Simulation summary

HSE run on rhombohedral CsTaCl6 (cesium tantalum chloride) in R-3 finished: calculated E_gap = 4.00 eV
HSE run on monoclinic SrHgTe2 (strontium mercury telluride) in C2/m finished: calculated E_gap = 1.84 eV
HSE run on cubic AgBiTe2 (silver bismuth telluride) in Fd-3m finished: calculated E_gap = 0.36 eV [experimental value: AgBiTe2 (rocksalt (B1), Fm-3m): band gap = 0.3 eV]
HSE run on tetragonal Cs2BaCaSb2 (cesium barium calcium antimonide) in P-4m2 finished: calculated E_gap = 1.75 eV
r²SCAN run on cubic NaCu3HfSe4 (sodium copper hafnium selenide) in P-43m finished: calculated E_gap = 1.66 eV
r²SCAN run on monoclinic Be6B2O9 in C2 finished: calculated E_gap = 7.21 eV
GGA-PBE run on tetragonal Ni4P (nickel phosphide) in P-42_1c finished: calculated E_gap = 0.00 eV
HSE run on hexagonal PbF4 (lead fluoride) in P6_2 finished: calculated E_gap = 3.18 eV
r²SCAN+rVV10 run on wurtzite-stannite Cu2ZnGeS4 in Pmn2_1 finished: calculated E_gap = 0.93 eV [experimental value: band gap = 2.2 eV (orthorhombic)]
HSE run on Rb2NaPrAs2 in P-4m2 (remark: 4f levels left out) finished: calculated E_gap = 1.88 eV
HSE run on orthorhombic TlBeCl3 (thallium beryllium chloride) in Pnma finished: calculated E_gap = 3.50 eV
HSE run on Ba2SrBi2 in P-3m1 finished: calculated E_gap = 0.54 eV
HSE06+D3 run on rhombohedral Na4NbS2F3 in R3m finished: calculated E_gap = 1.85 eV
r²SCAN+U run on monoclinic NaVW2O8 (sodium vanadium tungsten oxide) in P2 finished: calculated E_gap = 1.55 eV
DD-r²SCANH with spin-orbit coupling run on rhombohedral RbTaF6 (rubidium tantalum fluoride) in R-3 finished: calculated E_gap = 12.05 eV
r²SCAN+U run on monoclinic BeMnAlO4 (beryllium manganese aluminum oxide) in P2_1 finished: calculated E_gap = 1.16 eV
r²SCAN+U run on tetragonal MnFeCl2F4 in P-42_1m finished: calculated E_gap = 1.10 eV
HSE run on triclinic Pd3BrCl5 in P-1 finished: calculated E_gap = 2.03 eV
r²SCAN+rVV10 run on tetragonal NbReO6 (niobium rhenium oxide) in P4mm finished: calculated E_gap = 0.70 eV
HSE run on Be5Se3S2 in Cmc21 finished: calculated E_gap = 4.27 eV
r²SCAN run on tetragonal Li3MgCd2P3 (lithium magnesium cadmium phosphide) in I-4m2 finished: calculated E_gap = 1.67 eV
r²SCAN+rVV10 run on orthorhombic RbTiCl4 (rubidium titanium chloride) in Cmcm finished: calculated E_gap = 0.80 eV
HSE run on hexagonal SrAl2P2 (strontium aluminum phosphide) in P6_3/mmc finished: calculated E_gap = 0.68 eV
an optimally tuned hybrid with spin-orbit coupling run on CaYO2(NO2) in Cm finished: calculated E_gap = 5.01 eV
DD-r²SCANH run on BeP2O6 in C2/m finished: calculated E_gap = 11.63 eV
r²SCAN run on orthorhombic Na2Be2Si3O9 in Pnma finished: calculated E_gap = 5.32 eV
HSE run on orthorhombic KSi2N3 in Cmc2_1 finished: calculated E_gap = 5.06 eV
r²SCAN+rVV10 run on hexagonal Rb3VCl5 (rubidium vanadium chloride) in P6_3/mcm finished: calculated E_gap = 2.76 eV
r²SCAN run on monoclinic Mn2FeO4 (manganese iron oxide) in C2/c finished: calculated E_gap = 0.37 eV
r²SCAN run on rhombohedral TiB (titanium boride) in R-3m finished: calculated E_gap = 0.00 eV [experimental value: TiB (Pnma): band gap = 0 eV (a metal, no gap)]
r²SCAN run on tetragonal ordered Rb0.5Na0.5F in P4/mmm finished: calculated E_gap = 5.53 eV
DD-r²SCANH with spin-orbit coupling run on orthorhombic Rb2CdO2 (rubidium cadmium oxide) in Pbcn finished: calculated E_gap = 3.96 eV